Relaxed structures from a DFT study of the etch step (*N)2SiF2 + HF(g) + HF(g) → (*N)SiF3 + *NH + HF(g) (HF breaking the Si-N back bond, with a second HF as the proton's relay; once the site has reacted with 1 HF; the site also has a dative bond to *NH2) on β-Si3N4(0001) with 6.0 NH2 and 6.0 NH per nm²

They can include metastable forms and reference structures, such as a clean host or a free molecule. Learned potentials proposed many of the starting structures, and made any amorphous part.

A slab (F3H45N68Si45), relaxed in r2SCAN+rVV10 with the first 60 atoms held:
161
Lattice="13.1581 0 0 -6.5791 11.3953 0 0 0 27.5" pbc="T T F"
H 10.907 0.976 6
H 6.859 1.361 6
H 1.971 1.461 6
H 4.328 4.775 6
H 0.28 5.159 6
H 8.55 5.26 6
H -2.251 8.573 6
H 6.859 8.958 6
H 1.971 9.058 6
H 4.546 1.866 6.36
H -0.657 2.727 6.36
H 9.269 3.005 6.359
H -2.033 5.664 6.36
H 5.922 6.525 6.36
H 2.689 6.803 6.359
H 4.546 9.463 6.36
H -0.657 10.323 6.36
H -3.89 10.602 6.359
N 8.772 0 7.197
Si 10.487 0.212 7.197
Si 7.731 1.379 7.197
Si 1.52 2.207 7.197
N -0.203 2.392 7.197
N 4.609 2.426 7.197
N 8.752 2.779 7.197
N 2.193 3.798 7.197
Si 3.908 4.011 7.197
Si 1.152 5.177 7.197
Si 8.099 6.006 7.197
N -1.97 6.225 7.197
N 6.376 6.191 7.197
N 2.173 6.577 7.197
N -4.386 7.597 7.197
Si -2.672 7.809 7.197
Si 7.731 8.975 7.197
Si 1.52 9.804 7.197
N -0.203 9.989 7.197
N 4.609 10.023 7.197
N -4.406 10.375 7.197
N 4.386 0 8.649
N 10.985 1.02 8.649
N 1.97 1.372 8.649
N 6.783 1.406 8.649
Si 5.059 1.591 8.649
Si -1.152 2.42 8.649
Si 9.251 3.586 8.649
N -2.193 3.799 8.649
N 4.406 4.818 8.649
N 0.203 5.205 8.649
N 8.549 5.171 8.649
Si -1.52 5.389 8.649
Si 5.427 6.218 8.649
Si 2.672 7.384 8.649
N 4.386 7.597 8.649
N -2.173 8.617 8.649
N 1.97 8.969 8.649
N 6.782 9.003 8.649
Si 5.059 9.188 8.649
Si -1.152 10.017 8.649
Si -3.908 11.183 8.649
N 8.77 0.002 10.125
Si 10.49 0.199 10.098
Si 7.739 1.393 10.101
Si 1.499 2.213 10.095
N -0.224 2.402 10.089
N 4.632 2.422 10.091
N 8.759 2.796 10.096
Si 3.917 3.999 10.116
Si 1.158 5.191 10.12
Si 8.084 6.004 10.1
N -1.94 6.214 10.101
N 6.357 6.181 10.093
N 2.179 6.593 10.095
N -4.383 7.59 10.13
Si -2.661 7.795 10.104
Si 7.744 8.983 10.101
Si 1.508 9.808 10.098
N -0.215 9.984 10.093
N 4.619 10.013 10.092
N -4.381 10.37 10.092
N 2.195 3.803 10.179
N 10.979 1.003 11.549
N 2.003 1.334 11.453
Si 5.075 1.576 11.541
Si -1.174 2.409 11.545
Si 2.681 7.415 11.542
N 6.796 1.422 11.555
Si 9.247 3.608 11.557
N -2.191 3.805 11.646
N 4.4 4.805 11.587
N 0.238 5.211 11.605
N 8.536 5.182 11.555
Si -1.496 5.384 11.565
Si 5.417 6.218 11.554
N 4.396 7.611 11.636
N -2.161 8.598 11.558
N 1.959 8.98 11.552
N 6.809 9.036 11.56
Si 5.09 9.198 11.555
Si -1.148 9.996 11.559
Si -3.891 11.178 11.552
N -2.172 11.38 11.657
H 2.169 1.951 12.241
N -0.196 2.441 12.923
N 4.519 2.445 12.9
N 8.752 2.73 12.938
N -2.053 6.243 12.935
N 6.445 6.267 12.908
N 2.223 6.522 12.92
N -0.144 10 12.941
N 4.574 10.064 12.935
Si 10.475 0.234 13.021
Si 7.72 1.368 13.018
Si 8.129 6.04 13.006
Si -2.677 7.839 13.026
Si 7.729 8.998 13.035
Si 1.55 9.806 13.019
N -4.421 10.381 12.972
Si 3.985 4.05 13.093
Si 1.153 5.201 13.087
N 8.769 0.005 13.18
H 0.343 1.627 13.171
N -4.379 7.63 13.184
H 9.506 2.685 13.623
N 2.278 3.925 13.583
H -2.534 5.614 13.581
H 2.98 6.522 13.598
H 6.097 6.93 13.6
H 4.188 9.43 13.633
H -0.5 10.663 13.628
H 4.278 1.818 13.656
H -0.569 2.924 13.725
H -3.702 10.376 13.693
H -0.711 5.824 14.33
N 6.714 1.31 14.424
N 8.673 5.199 14.413
N -2.216 8.72 14.435
N 6.722 8.897 14.438
N 2.118 8.973 14.423
N 10.87 1.11 14.461
H 8.377 4.241 14.538
N 4.625 4.867 14.454
H 5.603 5.099 14.51
N 0.128 5.272 14.471
H 6.108 2.095 14.615
H 1.782 8.032 14.573
H -1.234 8.898 14.583
H 6.088 9.666 14.598
H 11.827 1.284 14.725
Si 2.036 3.229 15.095
H 10.336 0.813 15.265
H 7.192 1.02 15.266
H 4.15 4.91 15.339
H 0.579 5.551 15.333
H 8.631 5.721 15.276
H -2.67 8.42 15.286
H 7.235 8.679 15.282
H 2.079 9.514 15.276
F 3.156 2.14 15.393
F 0.709 2.448 15.451
F 2.203 4.271 16.289

A slab (F3H45N68Si45), relaxed in r2SCAN+rVV10 with the first 60 atoms held:
161
Lattice="13.1581 0 0 -6.5791 11.3953 0 0 0 27.5" pbc="T T F"
H 10.907 0.976 6
H 6.859 1.361 6
H 1.971 1.461 6
H 4.328 4.775 6
H 0.28 5.159 6
H 8.55 5.26 6
H -2.251 8.573 6
H 6.859 8.958 6
H 1.971 9.058 6
H 4.546 1.866 6.36
H -0.657 2.727 6.36
H 9.269 3.005 6.359
H -2.033 5.664 6.36
H 5.922 6.525 6.36
H 2.689 6.803 6.359
H 4.546 9.463 6.36
H -0.657 10.323 6.36
H -3.89 10.602 6.359
N 8.772 0 7.197
Si 10.487 0.212 7.197
Si 7.731 1.379 7.197
Si 1.52 2.207 7.197
N -0.203 2.392 7.197
N 4.609 2.426 7.197
N 8.752 2.779 7.197
N 2.193 3.798 7.197
Si 3.908 4.011 7.197
Si 1.152 5.177 7.197
Si 8.099 6.006 7.197
N -1.97 6.225 7.197
N 6.376 6.191 7.197
N 2.173 6.577 7.197
N -4.386 7.597 7.197
Si -2.672 7.809 7.197
Si 7.731 8.975 7.197
Si 1.52 9.804 7.197
N -0.203 9.989 7.197
N 4.609 10.023 7.197
N -4.406 10.375 7.197
N 4.386 0 8.649
N 10.985 1.02 8.649
N 1.97 1.372 8.649
N 6.783 1.406 8.649
Si 5.059 1.591 8.649
Si -1.152 2.42 8.649
Si 9.251 3.586 8.649
N -2.193 3.799 8.649
N 4.406 4.818 8.649
N 0.203 5.205 8.649
N 8.549 5.171 8.649
Si -1.52 5.389 8.649
Si 5.427 6.218 8.649
Si 2.672 7.384 8.649
N 4.386 7.597 8.649
N -2.173 8.617 8.649
N 1.97 8.969 8.649
N 6.782 9.003 8.649
Si 5.059 9.188 8.649
Si -1.152 10.017 8.649
Si -3.908 11.183 8.649
N 8.767 0.004 10.127
Si 10.487 0.201 10.099
Si 7.736 1.396 10.103
Si 1.504 2.214 10.09
N -0.221 2.402 10.095
N 4.632 2.423 10.094
N 8.764 2.794 10.098
Si 3.916 4 10.112
Si 1.159 5.189 10.119
Si 8.085 6.001 10.102
N -1.94 6.212 10.102
N 6.358 6.177 10.093
N 2.178 6.593 10.093
N 8.775 7.587 10.129
Si -2.661 7.794 10.103
Si 7.744 8.979 10.099
Si 1.505 9.808 10.099
N -0.218 9.988 10.094
N 4.618 10.015 10.092
N -4.384 10.369 10.089
N 2.196 3.802 10.168
N 2.001 1.335 11.448
Si -1.167 2.405 11.548
Si 2.679 7.413 11.54
Si 5.088 9.191 11.549
Si -3.897 11.175 11.549
N 10.974 1.003 11.556
N 6.791 1.43 11.558
Si 5.067 1.586 11.551
Si 9.255 3.606 11.558
N 4.392 4.808 11.58
N 0.242 5.199 11.599
N 8.541 5.176 11.554
Si -1.486 5.386 11.568
Si 5.417 6.216 11.553
N 4.395 7.608 11.634
N -2.171 8.606 11.553
N 1.96 8.982 11.551
N 6.803 9.02 11.553
Si -1.155 10 11.559
N -2.181 3.8 11.664
N -2.177 11.389 11.666
H 2.182 1.95 12.232
N 4.509 2.462 12.918
N 8.753 2.725 12.938
N -2.045 6.264 12.918
N 6.448 6.254 12.906
N 2.208 6.535 12.916
N -0.151 9.995 12.941
N 4.576 10.056 12.934
N -4.438 10.359 12.946
Si 10.463 0.217 13.018
Si 7.718 1.366 13.018
N -0.196 2.373 12.969
Si 8.135 6.029 13.008
Si -2.685 7.846 13.022
Si 7.721 8.981 13.028
Si 1.541 9.796 13.023
H 0.285 1.484 13.081
Si 3.954 4.074 13.086
Si 1.139 5.226 13.104
N 8.76 0 13.179
N -4.383 7.62 13.185
N 2.238 3.915 13.54
H 9.482 2.729 13.647
H -2.418 5.642 13.631
H 2.932 6.558 13.63
H 6.1 6.916 13.598
H 4.19 9.419 13.629
H -0.512 10.646 13.635
H 4.271 1.812 13.659
H -3.78 10.439 13.716
H -0.81 2.524 13.759
N 6.715 1.319 14.427
N 4.56 4.942 14.433
N 8.668 5.19 14.425
H -0.436 6.28 14.389
N -2.222 8.714 14.439
N 6.72 8.882 14.434
N 2.108 8.974 14.432
N 10.885 1.053 14.489
H 5.544 5.151 14.481
N 0.224 5.523 14.525
F 2.17 1.373 14.554
H 6.131 2.12 14.622
H 8.322 4.254 14.574
H 1.773 8.04 14.619
H -1.243 8.895 14.598
H 6.075 9.64 14.603
Si 1.92 2.912 14.845
H 11.824 0.973 14.852
H -0.265 4.768 14.982
H 10.233 0.848 15.235
H 7.179 1.005 15.268
H 4.154 4.744 15.333
H 8.624 5.736 15.274
H -2.691 8.428 15.286
H 7.224 8.645 15.278
H 2.104 9.533 15.274
F 0.51 2.951 15.571
F 2.923 3.181 16.053

A slab (F3H45N68Si45), relaxed in r2SCAN+rVV10 with the first 60 atoms held:
161
Lattice="13.1581 0 0 -6.5791 11.3953 0 0 0 27.5" pbc="T T F"
H 10.907 0.976 6
H 6.859 1.361 6
H 1.971 1.461 6
H 4.328 4.775 6
H 0.28 5.159 6
H 8.55 5.26 6
H -2.251 8.573 6
H 6.859 8.958 6
H 1.971 9.058 6
H 4.546 1.866 6.36
H -0.657 2.727 6.36
H 9.269 3.005 6.359
H -2.033 5.664 6.36
H 5.922 6.525 6.36
H 2.689 6.803 6.359
H 4.546 9.463 6.36
H -0.657 10.323 6.36
H -3.89 10.602 6.359
N 8.772 0 7.197
Si 10.487 0.212 7.197
Si 7.731 1.379 7.197
Si 1.52 2.207 7.197
N -0.203 2.392 7.197
N 4.609 2.426 7.197
N 8.752 2.779 7.197
N 2.193 3.798 7.197
Si 3.908 4.011 7.197
Si 1.152 5.177 7.197
Si 8.099 6.006 7.197
N -1.97 6.225 7.197
N 6.376 6.191 7.197
N 2.173 6.577 7.197
N -4.386 7.597 7.197
Si -2.672 7.809 7.197
Si 7.731 8.975 7.197
Si 1.52 9.804 7.197
N -0.203 9.989 7.197
N 4.609 10.023 7.197
N -4.406 10.375 7.197
N 4.386 0 8.649
N 10.985 1.02 8.649
N 1.97 1.372 8.649
N 6.783 1.406 8.649
Si 5.059 1.591 8.649
Si -1.152 2.42 8.649
Si 9.251 3.586 8.649
N -2.193 3.799 8.649
N 4.406 4.818 8.649
N 0.203 5.205 8.649
N 8.549 5.171 8.649
Si -1.52 5.389 8.649
Si 5.427 6.218 8.649
Si 2.672 7.384 8.649
N 4.386 7.597 8.649
N -2.173 8.617 8.649
N 1.97 8.969 8.649
N 6.782 9.003 8.649
Si 5.059 9.188 8.649
Si -1.152 10.017 8.649
Si -3.908 11.183 8.649
N 8.77 0.004 10.122
Si 10.49 0.197 10.1
Si 7.738 1.394 10.102
Si 1.509 2.215 10.094
N -0.218 2.401 10.092
N 4.636 2.418 10.096
N 8.761 2.796 10.097
Si 3.927 3.997 10.119
Si 1.166 5.189 10.093
Si 8.084 6.006 10.101
N -1.95 6.212 10.099
N 6.356 6.181 10.096
N 2.178 6.597 10.101
N -4.384 7.592 10.127
Si -2.664 7.797 10.104
Si 7.74 8.983 10.102
Si 1.508 9.811 10.098
N -0.214 9.985 10.091
N 4.62 10.009 10.096
N -4.389 10.375 10.093
N 2.202 3.805 10.165
N 2.017 1.348 11.46
Si -1.17 2.406 11.543
N 0.225 5.192 11.549
N 10.975 1.004 11.552
N 6.798 1.423 11.557
Si 5.076 1.57 11.552
Si 9.247 3.606 11.557
N 4.406 4.796 11.591
N 8.549 5.184 11.552
Si -1.502 5.386 11.562
Si 5.416 6.208 11.563
Si 2.663 7.42 11.558
N -2.156 8.593 11.557
N 1.963 8.991 11.554
N 6.806 9.019 11.56
Si 5.086 9.186 11.559
Si -1.146 9.992 11.559
Si -3.892 11.18 11.553
N -2.191 3.801 11.661
N 4.383 7.598 11.657
N -2.173 11.374 11.654
H 2.245 1.977 12.226
N -0.194 2.431 12.942
N 4.528 2.419 12.924
N 8.746 2.734 12.94
N 6.457 6.258 12.909
N -0.143 9.997 12.942
N 4.584 10.061 12.938
Si 10.476 0.224 13.021
Si 7.717 1.369 13.023
H 0.448 1.653 13.039
Si 1.18 5.149 12.97
Si 8.142 6.036 13.006
N -1.983 6.253 12.955
N 2.128 6.567 12.954
Si -2.652 7.835 13.034
Si 7.737 8.983 13.032
Si 1.55 9.813 13.025
N -4.429 10.376 12.963
Si 3.982 4.025 13.098
N 8.771 0.013 13.176
N -4.358 7.621 13.178
N 2.283 3.925 13.464
H 9.482 2.731 13.641
H -2.435 5.641 13.634
H 2.905 6.497 13.613
H 6.1 6.9 13.615
H 4.197 9.43 13.64
H -0.504 10.653 13.632
H 4.182 1.807 13.655
H -3.726 10.396 13.698
H -0.774 2.484 13.767
N 6.721 1.3 14.429
H -0.653 4.555 14.423
N 4.59 4.906 14.441
N 8.692 5.196 14.418
N -2.219 8.732 14.44
N 6.738 8.876 14.437
N 2.136 9.01 14.436
N 10.905 1.071 14.479
N 0.284 4.929 14.506
H 5.58 5.087 14.494
H 6.058 2.04 14.605
H 8.343 4.259 14.561
H 1.843 8.065 14.624
H -1.241 8.905 14.616
H 6.1 9.639 14.605
H 11.844 0.999 14.848
Si 1.727 3.565 15.069
H 0.225 5.758 15.089
H 10.25 0.896 15.229
H 7.178 1.007 15.28
H 4.194 4.701 15.347
H 8.633 5.739 15.269
H -2.705 8.461 15.283
H 7.246 8.647 15.28
H 2.155 9.57 15.275
F 2.894 2.462 15.415
F 0.533 2.612 15.581
F 2.141 4.603 16.233

A slab (F4H46N68Si45), relaxed in r2SCAN+rVV10 with the first 60 atoms held:
163
Lattice="13.1581 0 0 -6.5791 11.3953 0 0 0 25" pbc="T T F"
H 10.907 0.976 6
H 6.859 1.361 6
H 1.971 1.461 6
H 4.328 4.775 6
H 0.28 5.159 6
H 8.55 5.26 6
H -2.251 8.573 6
H 6.859 8.958 6
H 1.971 9.058 6
H 4.546 1.866 6.36
H -0.657 2.727 6.36
H 9.269 3.005 6.359
H -2.033 5.664 6.36
H 5.922 6.525 6.36
H 2.689 6.803 6.359
H 4.546 9.463 6.36
H -0.657 10.323 6.36
H -3.89 10.602 6.359
N 8.772 0 7.197
Si 10.487 0.212 7.197
Si 7.731 1.379 7.197
Si 1.52 2.207 7.197
N -0.203 2.392 7.197
N 4.609 2.426 7.197
N 8.752 2.779 7.197
N 2.193 3.798 7.197
Si 3.908 4.011 7.197
Si 1.152 5.177 7.197
Si 8.099 6.006 7.197
N -1.97 6.225 7.197
N 6.376 6.191 7.197
N 2.173 6.577 7.197
N -4.386 7.597 7.197
Si -2.672 7.809 7.197
Si 7.731 8.975 7.197
Si 1.52 9.804 7.197
N -0.203 9.989 7.197
N 4.609 10.023 7.197
N -4.406 10.375 7.197
N 4.386 0 8.649
N 10.985 1.02 8.649
N 1.97 1.372 8.649
N 6.783 1.406 8.649
Si 5.059 1.591 8.649
Si -1.152 2.42 8.649
Si 9.251 3.586 8.649
N -2.193 3.799 8.649
N 4.406 4.818 8.649
N 0.203 5.205 8.649
N 8.549 5.171 8.649
Si -1.52 5.389 8.649
Si 5.427 6.218 8.649
Si 2.672 7.384 8.649
N 4.386 7.597 8.649
N -2.173 8.617 8.649
N 1.97 8.969 8.649
N 6.782 9.003 8.649
Si 5.059 9.188 8.649
Si -1.152 10.017 8.649
Si -3.908 11.183 8.649
N 8.775 0.003 10.128
Si 10.492 0.196 10.1
Si 7.732 1.388 10.11
Si 1.52 2.218 10.083
N -0.212 2.403 10.099
N 4.616 2.411 10.101
N 8.767 2.788 10.102
N 2.196 3.802 10.109
Si 3.919 4 10.103
Si 1.163 5.191 10.097
Si 8.083 6.008 10.103
N -1.96 6.219 10.088
N 6.358 6.185 10.097
N 2.177 6.595 10.097
N 8.77 7.596 10.116
Si -2.671 7.804 10.104
Si 7.734 8.979 10.102
Si 1.504 9.805 10.103
N -0.22 9.989 10.096
N 4.62 10.011 10.098
N -4.403 10.385 10.097
N 1.952 1.38 11.531
Si -1.197 2.429 11.511
N 0.217 5.193 11.546
Si -1.499 5.408 11.547
N 6.789 8.991 11.549
N 4.382 0 11.646
N 11.009 1.004 11.564
N 6.795 1.409 11.566
Si 5.074 1.587 11.572
Si 9.239 3.614 11.557
N -2.189 3.815 11.641
N 4.394 4.806 11.554
N 8.539 5.187 11.558
Si 5.411 6.2 11.561
Si 2.663 7.404 11.563
N -2.186 8.608 11.554
N 1.954 8.978 11.555
Si 5.077 9.176 11.56
Si -1.17 10.002 11.56
Si -3.911 11.186 11.556
N 4.382 7.594 11.653
N 4.535 2.455 12.937
N 8.761 2.725 12.928
N 6.414 6.186 12.944
N -2.01 6.276 12.914
N -0.161 10.007 12.939
N 4.574 10.045 12.949
N -4.464 10.344 12.928
Si 10.463 0.207 13.016
Si 7.721 1.374 13.045
Si 1.608 2.233 12.965
N -0.178 2.427 13.01
Si 3.898 4.038 13.034
Si 1.134 5.19 13.025
Si 8.11 6.018 13.025
N 2.151 6.549 12.951
Si -2.69 7.839 13.04
Si 7.708 8.957 13.026
Si 1.533 9.806 13.021
N 8.771 0.004 13.143
N 2.173 3.809 13.115
N 8.765 7.605 13.149
H -0.366 3.314 13.53
H 2.898 6.489 13.646
H 4.136 9.406 13.615
H -0.518 10.65 13.643
H -0.67 1.725 13.655
H -2.273 5.648 13.666
H 6.055 6.825 13.651
H 4.406 1.906 13.788
H 9.057 3.181 13.783
H -4.085 10.706 13.793
F 1.964 1.334 14.216
N 11.166 0.993 14.404
N 0.106 5.028 14.378
N 6.734 8.859 14.44
N 2.116 9.009 14.432
N 6.833 1.314 14.491
N 4.246 4.93 14.451
N 8.62 5.181 14.46
N -2.192 8.511 14.529
H -0.506 5.782 14.646
H 1.81 8.067 14.627
H -1.238 8.826 14.616
H 6.067 9.588 14.629
H 5.214 5.118 14.662
H 6.041 1.855 14.8
H 7.969 4.51 14.848
H 10.68 1.757 14.854
H 11.554 0.39 15.116
H -2.812 9.108 15.054
H 7.211 0.768 15.248
H 0.422 4.478 15.174
H 8.935 5.798 15.197
H 3.761 4.545 15.264
H 7.212 8.563 15.279
H 2.126 9.571 15.272
F 4.329 1.649 15.719
H 3.624 2.331 16.038
F 0.511 2.819 16.071
H 1.504 2.951 16.233
F 2.789 3.251 16.371

A slab (F4H46N68Si45), relaxed in r2SCAN+rVV10 with the first 60 atoms held:
163
Lattice="13.1581 0 0 -6.5791 11.3953 0 0 0 25" pbc="T T F"
H 10.907 0.976 6
H 6.859 1.361 6
H 1.971 1.461 6
H 4.328 4.775 6
H 0.28 5.159 6
H 8.55 5.26 6
H -2.251 8.573 6
H 6.859 8.958 6
H 1.971 9.058 6
H 4.546 1.866 6.36
H -0.657 2.727 6.36
H 9.269 3.005 6.359
H -2.033 5.664 6.36
H 5.922 6.525 6.36
H 2.689 6.803 6.359
H 4.546 9.463 6.36
H -0.657 10.323 6.36
H -3.89 10.602 6.359
N 8.772 0 7.197
Si 10.487 0.212 7.197
Si 7.731 1.379 7.197
Si 1.52 2.207 7.197
N -0.203 2.392 7.197
N 4.609 2.426 7.197
N 8.752 2.779 7.197
N 2.193 3.798 7.197
Si 3.908 4.011 7.197
Si 1.152 5.177 7.197
Si 8.099 6.006 7.197
N -1.97 6.225 7.197
N 6.376 6.191 7.197
N 2.173 6.577 7.197
N -4.386 7.597 7.197
Si -2.672 7.809 7.197
Si 7.731 8.975 7.197
Si 1.52 9.804 7.197
N -0.203 9.989 7.197
N 4.609 10.023 7.197
N -4.406 10.375 7.197
N 4.386 0 8.649
N 10.985 1.02 8.649
N 1.97 1.372 8.649
N 6.783 1.406 8.649
Si 5.059 1.591 8.649
Si -1.152 2.42 8.649
Si 9.251 3.586 8.649
N -2.193 3.799 8.649
N 4.406 4.818 8.649
N 0.203 5.205 8.649
N 8.549 5.171 8.649
Si -1.52 5.389 8.649
Si 5.427 6.218 8.649
Si 2.672 7.384 8.649
N 4.386 7.597 8.649
N -2.173 8.617 8.649
N 1.97 8.969 8.649
N 6.782 9.003 8.649
Si 5.059 9.188 8.649
Si -1.152 10.017 8.649
Si -3.908 11.183 8.649
Si 10.502 0.195 10.105
Si 7.743 1.379 10.101
Si 1.508 2.192 10.126
N -0.222 2.411 10.104
N 4.62 2.418 10.092
N 8.76 2.786 10.093
Si 3.911 3.997 10.098
Si 1.16 5.181 10.099
Si 8.077 6.011 10.1
N -1.956 6.225 10.084
N 6.35 6.18 10.098
N 2.174 6.587 10.093
N 8.77 7.595 10.115
Si -2.669 7.808 10.103
Si 7.738 8.982 10.1
Si 1.507 9.803 10.103
N -0.214 9.991 10.091
N 4.629 10.012 10.099
N -4.383 10.374 10.09
N 2.206 11.391 10.128
N 2.19 3.786 10.16
Si -1.23 2.456 11.501
Si 9.209 3.617 11.548
N 4.363 4.812 11.55
Si -1.518 5.413 11.542
N -2.168 8.602 11.549
N 4.405 0.019 11.623
N 11.009 1.009 11.572
N 1.903 1.334 11.578
N 6.813 1.403 11.553
Si 5.1 1.597 11.551
N 10.928 3.834 11.611
N 0.208 5.178 11.553
N 8.514 5.185 11.552
Si 5.403 6.201 11.562
Si 2.67 7.402 11.551
N 4.385 7.599 11.646
N 1.95 8.97 11.556
N 6.803 9.006 11.553
Si 5.089 9.182 11.562
Si -1.163 10.005 11.555
Si -3.882 11.171 11.55
N 4.642 2.496 12.921
N 8.732 2.734 12.926
N 6.407 6.197 12.941
N -2.003 6.274 12.921
N 2.181 6.504 12.921
N -0.157 10.011 12.935
N 4.567 10.048 12.938
N -4.298 10.245 12.911
Si 10.465 0.208 13.029
Si 7.711 1.369 13.041
N -0.285 2.599 13.018
Si 3.904 4.014 13.018
Si 1.122 5.19 13.019
Si 8.103 6.008 13.024
Si -2.69 7.841 13.039
Si 7.744 8.957 13.019
Si 1.536 9.804 13.023
Si 1.411 1.874 13.149
N 8.768 7.583 13.144
N 8.766 0.005 13.166
N 2.119 3.706 13.294
H -0.38 3.55 13.411
H -2.336 5.646 13.648
H 2.931 6.449 13.615
H 6.056 6.851 13.64
H 4.173 9.411 13.629
H -0.521 10.645 13.643
H 4.388 1.899 13.701
H -0.902 2.06 13.678
F 0.529 0.581 13.768
H 9.23 3.041 13.751
H -4.103 10.729 13.778
F 2.56 1.448 14.226
N 11.033 1.039 14.449
H 2.148 3.689 14.396
N 4.248 4.979 14.393
N 0.137 5.096 14.42
N 8.64 5.18 14.449
N 6.764 8.911 14.429
N 2.109 8.981 14.422
N 6.772 1.303 14.471
N -2.165 8.477 14.542
H 5.225 5.152 14.572
H -0.494 5.856 14.626
H 1.807 8.036 14.605
H -1.185 8.719 14.597
H 6.159 9.7 14.599
H 6.094 1.989 14.769
H 8.073 4.413 14.783
H 11.801 0.603 14.942
H -2.709 9.211 14.971
H 10.336 1.363 15.103
H 0.612 4.739 15.248
H 3.769 4.682 15.239
H 8.847 5.809 15.215
H 7.164 0.812 15.26
H 7.254 8.642 15.271
H 2.151 9.526 15.271
F 2.186 3.654 15.854
H 3.354 2.871 16.105
F 4.241 2.443 16.183

A slab (F4H46N68Si45), relaxed in r2SCAN+rVV10 with the first 60 atoms held:
163
Lattice="13.1581 0 0 -6.5791 11.3953 0 0 0 25" pbc="T T F"
H 10.907 0.976 6
H 6.859 1.361 6
H 1.971 1.461 6
H 4.328 4.775 6
H 0.28 5.159 6
H 8.55 5.26 6
H -2.251 8.573 6
H 6.859 8.958 6
H 1.971 9.058 6
H 4.546 1.866 6.36
H -0.657 2.727 6.36
H 9.269 3.005 6.359
H -2.033 5.664 6.36
H 5.922 6.525 6.36
H 2.689 6.803 6.359
H 4.546 9.463 6.36
H -0.657 10.323 6.36
H -3.89 10.602 6.359
N 8.772 0 7.197
Si 10.487 0.212 7.197
Si 7.731 1.379 7.197
Si 1.52 2.207 7.197
N -0.203 2.392 7.197
N 4.609 2.426 7.197
N 8.752 2.779 7.197
N 2.193 3.798 7.197
Si 3.908 4.011 7.197
Si 1.152 5.177 7.197
Si 8.099 6.006 7.197
N -1.97 6.225 7.197
N 6.376 6.191 7.197
N 2.173 6.577 7.197
N -4.386 7.597 7.197
Si -2.672 7.809 7.197
Si 7.731 8.975 7.197
Si 1.52 9.804 7.197
N -0.203 9.989 7.197
N 4.609 10.023 7.197
N -4.406 10.375 7.197
N 4.386 0 8.649
N 10.985 1.02 8.649
N 1.97 1.372 8.649
N 6.783 1.406 8.649
Si 5.059 1.591 8.649
Si -1.152 2.42 8.649
Si 9.251 3.586 8.649
N -2.193 3.799 8.649
N 4.406 4.818 8.649
N 0.203 5.205 8.649
N 8.549 5.171 8.649
Si -1.52 5.389 8.649
Si 5.427 6.218 8.649
Si 2.672 7.384 8.649
N 4.386 7.597 8.649
N -2.173 8.617 8.649
N 1.97 8.969 8.649
N 6.782 9.003 8.649
Si 5.059 9.188 8.649
Si -1.152 10.017 8.649
Si -3.908 11.183 8.649
Si 10.496 0.191 10.095
Si 7.748 1.37 10.092
Si 1.513 2.193 10.138
N -0.216 2.399 10.083
N 4.627 2.423 10.094
N 8.762 2.782 10.095
N 2.194 3.785 10.124
Si 3.909 4.004 10.099
Si 1.164 5.173 10.098
Si 8.083 6.015 10.098
N -1.947 6.225 10.093
N 6.359 6.192 10.094
N 2.171 6.587 10.093
N -4.384 7.6 10.121
Si -2.664 7.807 10.107
Si 7.74 8.99 10.102
Si 1.5 9.796 10.103
N -0.223 9.989 10.099
N 4.626 10.009 10.098
N -4.398 10.396 10.107
N 2.204 11.381 10.116
N 6.821 1.362 11.54
Si 5.112 1.609 11.548
Si -1.21 2.434 11.478
Si 9.232 3.615 11.543
N 4.365 4.841 11.536
Si -1.49 5.4 11.547
N 10.991 1.005 11.555
N 1.907 1.373 11.621
N 10.951 3.821 11.617
N 0.226 5.159 11.559
N 8.531 5.186 11.551
Si 5.407 6.209 11.551
Si 2.66 7.387 11.56
N -2.182 8.614 11.562
N 1.943 8.962 11.557
N 6.791 8.989 11.55
Si 5.079 9.178 11.558
Si -1.176 10.02 11.563
Si -3.919 11.212 11.579
N 4.386 0.03 11.661
N 4.378 7.601 11.655
N -0.212 2.456 12.922
N 4.801 2.594 12.905
N 8.747 2.727 12.919
N 6.412 6.188 12.935
N -1.991 6.268 12.922
N 2.163 6.503 12.94
N -0.166 10.011 12.947
N 4.58 10.049 12.948
N -4.464 10.322 12.937
Si 10.461 0.206 13.011
Si 7.73 1.361 13.014
Si 3.926 4.05 13.02
Si 1.176 5.115 13.021
Si 8.106 6.009 13.016
Si -2.683 7.829 13.038
Si 7.71 8.939 13.021
Si 1.527 9.794 13.017
N 2.187 11.387 13.148
Si 1.616 2.12 13.223
N 2.221 3.737 13.184
N 8.772 7.589 13.161
H -0.387 3.331 13.454
H -0.712 1.79 13.56
H 2.916 6.474 13.629
H 6.061 6.842 13.634
H 4.139 9.411 13.612
H -0.514 10.669 13.641
H 4.663 1.99 13.701
H -2.283 5.641 13.665
H 9.118 3.133 13.767
H -3.96 10.577 13.773
F 2.932 1.23 13.929
N 11.114 0.988 14.413
N 0.149 4.975 14.4
N 4.281 4.952 14.439
N 6.725 8.832 14.433
N 2.112 8.98 14.421
N 6.804 1.312 14.474
N 8.622 5.17 14.452
N -2.197 8.518 14.529
H -0.458 5.751 14.624
H 1.8 8.036 14.595
H -1.263 8.89 14.612
H 6.056 9.563 14.612
H 5.235 5.176 14.671
F 1 1.826 14.769
H 6.283 2.121 14.775
H 7.99 4.466 14.809
H 10.617 1.714 14.906
H 11.679 0.449 15.051
H -2.853 9.027 15.097
H 0.622 4.621 15.225
H 8.874 5.801 15.203
H 7.278 0.88 15.255
H 3.713 4.756 15.253
H 7.206 8.551 15.276
H 2.121 9.529 15.269
H 3.079 1.53 15.4
F 3.351 1.813 16.28
H 2.559 3.181 16.527
F 2.225 4.063 16.624
